First-principles data

[rev-vdW-DF2] RuF₃ adsorbed on Ru/Si-terminated CsCl-type RuSi(110) (remark: this method missed its lab check on binding energies): adsorption Gibbs free energy ΔG_ads(T, p) at T = 200 °C and p = 10 Pa, harmonic approximation = -2.41 eV, adsorption Gibbs free energy ΔG_ads(T, p) at T = 300 °C and p = 10 Pa, harmonic approximation = -2.10 eV, adsorption Gibbs free energy ΔG_ads(T, p) at T = 400 °C and p = 10 Pa, harmonic approximation = -1.79 eV
[r²SCAN] amorphous InGaZnO₄ with a low mass density of 5.53 g cm⁻³, In atom (with a share of the trapped electrons; neighbours O at 2.12, 2.21, 2.24 and 2.42 Å; nearest metal In at 2.77 Å; 4.03 Å from the defect) at interstitial H (charge -1; as a hydroxyl; nearest metals Zn at 2.4 Å, Zn at 2.4 Å, Ga at 2.5 Å, In at 2.9 Å and Ga at 2.9 Å) (remark: not checked against measurements; a learned potential made the glass; metals trap two of the electrons, and in HSE06 such forms are almost never as stable as charge +1; includes a lasting rearrangement of the glass; without the cell's charged background, about 0.2 eV higher per unit of positive charge; with the core hole its sign may differ): ΔE_B(In 1s, initial state) with respect to the pristine-film In average = 0.36 eV, initial-state ΔBE(In 1s) vs. the same atom without the defect = 0.45 eV
[dielectric-dependent range-separated hybrid r2SCAN] Ge-for-Se substitution in a freestanding 1T-phase PtSe₂ monolayer (remark: an unsure charge correction; such values missed their lab check): (2-/-) level relative to the valence band maximum = 2.64 eV, (2-/-) level's depth below the conduction band minimum = -0.17 eV, ε(-1/-2) vs. vacuum = -3.80 eV
[transition-state theory on rev-vdW-DF2//r2SCAN+rVV10] Cu₂O(100) slab with 5.6 bridge-bonded OH per nm² (native Cu oxide model), reaction BuSH → SBu* + H* (by S-H scission; BuSH = butanethiol), 1.43 nm² cell, gas at 10 Pa (remark: this method missed its lab check on sticking probabilities; the product can fall back, so it assumes a further step that takes 1 s; with estimated vibrations): log10 of the site-normalized net reaction rate in s⁻¹ at 150 °C, with competing channels neglected = -0.4, log10 of the site-normalized net reaction rate in s⁻¹ at 250 °C, with competing channels neglected = -0.5, log10 of the site-normalized net reaction rate in s⁻¹ at 350 °C, with competing channels neglected = -1.2, log10 of the site-normalized net reaction rate in s⁻¹ at 450 °C, with competing channels neglected = -2.8
[ωB97X-D3(BJ)] gaseous CuS, name: copper monosulfide: zero-point energy correction = 0.024 eV, harmonic frequency = 395 cm⁻¹
[PBE0-D3(BJ)] gas-phase reaction Cr(CO)5(NMe3) → Cr(CO)4(NMe3) + CO (remark: this method missed its lab check): bond dissociation enthalpy (BDE) at 298 K = 152.9 kJ/mol, ΔS(298 K, 1 bar) for the reaction = 182 J/(mol K)
[harmonic transition-state theory on optB88-vdW//rev-vdW-DF2] reaction Ru(C2H5)Cp(CO)2* + H* → RuCp(CO)2* + C2H6* on Ru(0001) (remark: the same calculation in rev-vdW-DF2 missed its lab check on barriers): log10 k_fwd (s⁻¹ per site, unit coverages) at 200 °C = 1.8, log10 k_fwd (s⁻¹ per site, unit coverages) at 300 °C = 3.8, log10 k_fwd (s⁻¹ per site, unit coverages) at 400 °C = 5.3, log₁₀(k_−1/s⁻¹), reverse step, per site with θ = 1 for each reacting adsorbate, T = 300 °C = -5.8
[HSE06 on r2SCAN geometries] a-InGaZnO (In:Ga:Zn = 3:1:1), O atom (bonded to 3 In at 2.08 to 2.28 Å), defect-free, quenched sample 2 (remark: such values missed their lab check; a learned potential made the glass): ¹⁷O C_Q = 4.49 MHz
[scalar-relativistic CCSD(T)] isolated neutral B–Bi atom pair, lowest electronic state found, classical scattering by the repulsive part of the potential, by centre-of-mass energy (remark: not checked against measurements): transport cross section at 100 eV = 2.94 Å², transport cross section at 300 eV = 1.69 Å², transport cross section at 1000 eV = 0.815 Å²
[r2SCAN+rVV10] H-covered 4H-SiC(0001̄), reaction H* + H* → H2(g) (recombinative desorption) at two neighbouring top atoms (C-H and C-H), 0.98 nm² cell (remark: not checked against measurements; its electronic state is in doubt): reaction energy to the adsorbed products, before desorption = 4.08 eV, desorption energy of the gaseous product = 0.06 eV
[PBEsol on rescaled r2SCAN geometries] Cu in Fm3̄m, freestanding (110) thin film (t = 0.76 nm), 6 atomic layers, with 5.5 N atoms/nm² adsorbed in an ordered layer on the top face (remark: not checked against measurements): E_ads per N atom (vs. ½ N₂, negative = exothermic, ZPE excluded) = 0.86 eV
[GGA-PBEsol] Rh in Fm3̄m, interstitial B at the 60° dislocation with Burgers vector b = 1/2⟨110⟩, Burgers vector 1/2⟨110⟩, line along ⟨110⟩, glide plane (111), one defect per 8.0 Å of line (remark: the same calculation in r2SCAN missed its lab check in other metals): defect–dislocation binding energy, positive for attraction = 0.80 eV
[ωB97M-V/SMD//B3LYP-D4 with 12 explicit outer waters] [TeO(C₆H₄O₂)(OH)₃]⁻ anion in water, octahedral, singlet, ligand bound by 2 phenolic O; ligand, in any protonation state: catecholate: sum of IAO charges on the outer-shell water molecules = -0.28 e
[r2SCAN+rVV10//rev-vdW-DF2] CH₃CH₂OH + Br → CH₃CH₂O + HBr reaction with all species adsorbed on Mo(110) (remark: not checked against measurements): reaction energy with each species adsorbed separately = 1.06 eV
[RPBE//r2SCAN+rVV10] (010) surface of fluorinated β-Ga₂O₃, 11.6 F atoms/nm², ligand transfer F* + BCl3 → Cl* + BFCl2, which hands Cl to a top Ga atom (originally bonded to 3 F and 2 O; already with 2 Cl in place of as many F), 1.37 nm² cell (remark: not checked against measurements; the ligand ends on another atom; the surface is metastable, as it has a lower form): energy change of reaction, separated reactants to products after desorption = -0.73 eV
[r2SCAN+rVV10] tricarbonyl(1,3-cyclohexadiene)ruthenium adsorbed on β-Si3N4(0001) with 6.0 NH2 and 6.0 NH per nm², coverage 0.67 per nm², intact: net QTAIM charge of the adsorbate = -0.03 e, shift in the local vacuum level above the surface upon adsorption = 0.53 eV
[DD-RSH-CAM] 2H-WS₂ in P6₃/mmc, Re_W: closest rhenium–sulfur distance, charge state +1 = 2.37 Å, displacement of Re from the lattice site in charge state +1 = 0.00 Å, closest rhenium–sulfur distance, charge state 0 = 2.35 Å, displacement of Re from the lattice site in charge state 0 = 0.14 Å, closest rhenium–sulfur distance, charge state -1 = 2.33 Å, displacement of Re from the lattice site in charge state -1 = 0.28 Å
[r2SCAN+rVV10] amorphous SiO2 with 4.1 OH per nm², reaction Mo(CO)6 → Mo(CO)5* + CO at a full inhibitor layer of pivalic acid (bound by tBuCOOH + OH* → C5H9O2* + H2O; 2.8 per nm²), 1.45 nm² cell (remark: one patch of a glass that a learned potential made; the slab has a lower form): r‡(Mo–O) for the reacting atoms = 3.01 Å, r‡(Mo–C) for the reacting atoms = 3.11 Å
[PBEsol on r2SCAN+rVV10 geometries] short-circuited MoN(0001)/HfO₂(001)/MoN(0001) capacitor with a polar Pca2_1 film and Mo-terminated electrodes, 8 cation planes thick, NiAs-type MoN strained to fit the film, abrupt single-domain model, polarization counted from cubic fluorite (remark: not checked against measurements; the electrode is strained by up to 5.7%): electric field in the film perpendicular to the interfaces (positive in the polarisation direction) = 2.4 MV/cm
[r²SCAN] B-Nb2O5 in C2/c, Cl on O's site, on the 8f site with 2 Nb neighbours at a mean 1.94 Å: QTAIM charge of the Cl atom with the defect in the +1 charge state = -0.57 e
[PBEsol + transition-state theory with r2SCAN vibrations] Al surface vacancy on CsCl-structured NiAl(110) with mixed Al–Ni termination, ideal cut (remark: the same calculation in r2SCAN missed its lab check on pure metals' adatoms): log10[D_d (cm²/s)] along [001] at T = 300 °C = -12.0, log10 [δ_sD_s (cm³/s)] along [001], 100 °C, stoichiometric compound = -48.0, log10 [δ_sD_s (cm³/s)] along [001], 300 °C, stoichiometric compound = -34.7, log10 [δ_sD_s (cm³/s)] along [001], 400 °C, stoichiometric compound = -31.1
[r²SCAN] wurtzite GaN doped with 50% Sc on the cation sites, (0001) film at +3% biaxial strain, one quasi-random Ga24Sc24N48 cell (remark: not checked against measurements): a-axis lattice parameter = 3.485 Å, c-axis lattice constant = 4.860 Å
[r2SCAN on HSE06 geometries] alpha-Al₂O₃, Wᵢ, charge +1, spin 1/2, about Ci symmetry, nucleus: O with 4 Al at 1.87 to 2.20 Å and 1 W at 2.13 Å, 2.13 Å from the atom with the most spin, mean of 2 alike: e²qQ/h for ¹⁷O = 1.77 MHz, net spin within the atom's Voronoi cell = 0.040 electrons
[RPBE//rev-vdW-DF2] dissociation of adsorbed SiH₃Cl into adsorbed SiH₃ and an adsorbed Cl atom on Si-terminated MnP-type RhSi(011) (axes b < a < c) (remark: the saddle is mainly another motion than the bond's breaking): activation energy from the adsorbed reactant = 0.04 eV, apparent activation barrier, referenced to the gas-phase reactant = 0.12 eV
[DD-PBE0 on HSE06 geometries] diamond cubic Si in Fd-3m, C on Si's site next to Sb on Si's site, charge 0, spin 1/2, about C3v symmetry, nucleus: Si with 4 Si at 2.35 to 2.37 Å, 3.49 Å from the atom with the most spin, mean of 3 alike (remark: the isotropic part lacks core polarization): ²⁹Si isotropic hyperfine coupling constant = -11.6 MHz, ²⁹Si dipolar hyperfine coupling T (A∥ = a_iso + 2T) = -0.78 MHz
[HSE] ZnO, Mn_Zn, in its lowest form at each charge (remark: not checked against measurements): lowest eigenvalue of the elastic dipole tensor in charge state +2, with the Fermi level at the VBM (positive for lattice expansion) = 2.3 eV, middle of the three eigenvalues of the elastic dipole P, charge state q = +2, Fermi level pinned at the VBM, P > 0 for expansion = 4.8 eV, maximum principal elastic dipole, charge +2, E_F − E_VBM = 0 (positive for expansion) = 8.6 eV
[HSE] h-BN in P63/mmc, Sb on B's site: closest antimony–nitrogen distance, charge state +2 = 1.87 Å, displacement of Sb from the lattice site in charge state +2 = 1.07 Å, closest antimony–nitrogen distance, charge state +1 = 1.92 Å, displacement of Sb from the lattice site in charge state +1 = 0.93 Å, closest antimony–nitrogen distance, charge state 0 = 1.96 Å, displacement of Sb from the lattice site in charge state 0 = 0.83 Å
[GGA-PBEsol] baddeleyite-type HfO₂, threefold O site: d(O–O) to the nearest O = 2.52 Å, spring constant for stretching between oxygen and the closest other oxygen atom = 4.6 eV/Å², 2nd shortest O–O distance from this O site = 2.56 Å, k_stretch(O–O) for the 2nd nearest O = 4.5 eV/Å²
[r2SCAN+rVV10//rev-vdW-DF2] HCN on the Ni/Si-terminated NiSi(010) surface (b < a < c setting) (remark: the same calculation in rev-vdW-DF2 missed its lab check on binding energies): adsorption Gibbs free energy ΔG_ads(T, p) at T = 200 °C and p = 10 Pa, harmonic approximation = -0.82 eV, adsorption Gibbs free energy ΔG_ads(T, p) at T = 300 °C and p = 10 Pa, harmonic approximation = -0.56 eV, adsorption Gibbs free energy ΔG_ads(T, p) at T = 400 °C and p = 10 Pa, harmonic approximation = -0.31 eV
[r2SCAN+rVV10] yttrium-doped GaN, hexagonal BN-like polymorph with planarity enforced, 4.17% cation-site doping, stress-free, one quasi-random Ga46Y2N48 cell (remark: not checked against measurements): energy relative to the wurtzite phase = 454.6 meV per formula unit
[transition-state theory on optB88-vdW//r2SCAN+rVV10] clean TiN(100), tricarbonyl(2,3-dimethylbutadiene)ruthenium adsorbed on a full inhibitor layer of trimethoxy(propyl)silane (bound by Si(nPr)(OMe)3 → SiC5H13O2* + CH3O*; 1.7 per nm²), 1.78 nm² cell (remark: not checked against measurements; its electronic state is in doubt; with estimated vibrations): log10 of the rate coefficient for molecular desorption in s⁻¹ at 150 °C = 11.1, log10 of the rate coefficient for molecular desorption in s⁻¹ at 250 °C = 12.5
[rev-vdW-DF2] CH₂CHC(a) → CHCHC(a) + H(a) on CoSi(100)-Co/Si (remark: the saddle is mainly another motion than the bond's breaking): d_TS(C-H), breaking bond = 2.00 Å, magnitude of the imaginary frequency at the transition state in the rigid-slab approximation = 251 cm⁻¹, net atomic Bader charges summed over the adsorbate in the transition state = -1.88 e, change in forward activation energy on including zero-point energy = -0.16 eV